PBEsol run on HfNb6Mo2, thin film exposing the (001) face, approximately 9 Å thick, indexed in the unit cell of the ordered structure finished: lattice constant a = 3.239 Å, lattice constant b = 10.40 Å, mean distance to the nearest neighbour = 2.676 Å, height between the outermost atoms = 7.785 Å